Simulation summary

compound & symmetry & system & method & remark & result \\
\hline
Sc3Ru2IrAl3 & P-62m, hexagonal & - & rev-vdW-DF2 & doubtful: it includes the strain energy of another functional's geometry & formation energy per atom -0.70 eV atom⁻¹ \\
SrMgAu5 & I-4m2, tetragonal & cadmium at the magnesium position, 1 in every 4 substituted & DFT (PBEsol) & - & electronic DOS in a window of about ±0.4 eV centered on the Fermi energy 0.342 states/eV per atom \\
Hf2Sn3S9Se & Cm & sheet, 2 layers & rev-vdW-DF2 & - & computed direct band gap 1.122 eV \\
MgCN2 & R-3m & (11-20) surface, 6.5 Å film & SCAN & doubtful: it includes the strain energy of another functional's geometry & specific surface energy 0.77 J/m^2 \\
ordered Si0.5Ge0.25Sn0.25 & P3m1, trigonal & magnesium at the tin position (next to 3 Ge and 1 Si), 1 in every 12 substituted & DFT (r2SCAN) & - & unit-cell edge length a 4.061 Å; c 20.25 Å; ⟨d⟩ from the doped site to its 4 NNs 2.577 Å; atomic volume change ΔΩ/Ω_0 -0.463 % \\
Pb3Hf2SnO9 & P3m1, trigonal & - & hybrid DFT (HSE06) & - & computed largest gap near E_F 4.202 eV; computed ε(lowest unoccupied) − ε(highest occupied) 4.202 eV \\
Pb2CdSeTe2 & P3m1, trigonal & neutral cadmium on the tellurium site (next to 6 Pb), 24-atom host supercell, chemical potentials taken from the elemental phases & hybrid DFT (HSE06) & doubtful: it includes the strain energy of another functional's geometry & energy of formation 2.44 eV \\
AgBGeO4 & I-4 & Zn substituting for B, 1 in 4 & mBJ & - & total spin moment m_s of the cell 1 μB; maximum site-projected spin moment 0.165 μB \\
LaAu4 & I4/mmm & - & optB86b-vdW & - & electronic DOS in a window of about ±0.2 eV centered on the Fermi energy 0.357 states/eV per atom \\
RbKCdO2 & I4mm, tetragonal & - & DFT (r2SCAN) & - & m_e* 0.71 m₀ \\
LaNiGe3 & I4mm, tetragonal & (100) facet, 6.6 Å thin film & DFT (PBEsol) & - & specific surface energy 1.01 J/m^2 \\
KBr3 & P-1, triclinic & (001) facet, 21.0 Å thin film & hybrid DFT (HSE06) & - & ionization potential 6.88 eV \\
MoRh2 & Cmcm, orthorhombic & neutral molybdenum vacancy, 36-atom host supercell & r²SCAN+SOC & - & electronic DOS in a window of about ±0.4 eV centered on the Fermi energy 0.877 states/eV per atom \\
Mg2Rh2Al & P4/mbm & - & DFT (r2SCAN) & - & average volume per atom 16.4 Å^3/atom \\
Cd2In2O5 & R3m, rhombohedral & neutral cadmium self-interstitial, 36-atom host supercell & r²SCAN+D4 & - & computed largest gap near E_F 0.341 eV; computed ε(lowest unoccupied) − ε(highest occupied) 0.000 eV \\
ordered InGaS2.5Se0.5 & C2, monoclinic & (100) facet, 4.6 Å thin film & DFT-LDA & - & EA 5.48 eV \\
LiNbO3-type MgTiO3 & - & phosphorus at the magnesium position, 1 in every 8 substituted & MS0 & doubtful: it includes the strain energy of another functional's geometry & substitution energy E_sub 6.21 eV \\
Li4Tl2Al2Se3S5 & P1 & - & hybrid DFT (HSE06) & - & computed E_g 2.72 eV \\
Sc2BiO & P4/nmm, tetragonal & - & DFT (PBEsol) & - & elastic stiffness constant C33 186.7 GPa; elastic stiffness constant C44 22.36 GPa; Poisson's ratio ν_H in the Hill approximation 0.334 \\
Mg4HfSnO8 & F-43m & - & DFT (r2SCAN) & - & unit-cell edge length a 8.589 Å \\
In2SnTe & I-42d, tetragonal & neutral indium on the tin site, 32-atom host supercell, chemical potentials taken from the elemental phases & DFT (PBEsol) & - & energy of formation 0.65 eV \\
Hf2Ge & I4/mcm, tetragonal & (101) facet, 10.2 Å thin film & DFT-LDA & doubtful: it includes the strain energy of another functional's geometry & specific surface energy 2.30 J/m^2 \\
Ca6Pt5Au & Immm, orthorhombic & (001) facet, 22.0 Å thin film & DFT (PBEsol) & - & electron work function 2.96 eV \\
Hf4C3S & P63/mmc, hexagonal & neutral carbon vacancy (site 1 of 2), 48-atom host supercell, chemical potentials taken from the elemental phases & DFT (PBEsol) & - & energy of formation 1.63 eV \\
KBaVF6 & P3m1, trigonal & neutral interstitial copper atom, 27-atom host supercell & DFT (r2SCAN) & - & largest atomic shift in the host crystal 0.216 Å \\
CrB-type YGe & - & (110) facet, 15.8 Å thin film & DFT (r2SCAN) & - & ⟨d_NN⟩ 2.805 Å; slab thickness d between the centres of the outermost atoms 14.36 Å; minimum atomic pair distance r_min 2.676 Å \\
ZrGaAl2 & P4/mmm, tetragonal & scandium at the zirconium position, 1 in every 8 substituted & hybrid DFT (HSE06) & - & electronic DOS in a window of about ±0.4 eV centered on the Fermi energy 0.338 states/eV per atom \\
alpha-TiAu & - & arsenic at the gold position, 1 in every 16 substituted & DFT (r2SCAN) & - & substitution energy E_sub 0.01 eV \\
Ca6In2O & Fm-3m, cubic & carbon at the oxygen position, 1 in every 4 substituted & DFT (PBEsol) & doubtful & electronic DOS in a window of about ±0.4 eV centered on the Fermi energy 0.775 states/eV per atom \\
ordered CoGa0.2Al0.8 & P4/mmm, tetragonal & (110) facet, 6.0 Å thin film & DFT (PBEsol) & - & specific surface energy 2.32 J/m^2 \\
Ti5VC3N3 & Pm & neutral C vacancy (next to 5 Ti and 1 V), 24-atom cell & hybrid DFT (HSE06) & - & electronic DOS in a window of about ±0.4 eV centered on the Fermi energy 0.333 states/eV per atom \\
Pt4In & I4/m & (100) surface, 6.3 Å film & hybrid DFT (HSE06) & - & electron work function 4.93 eV \\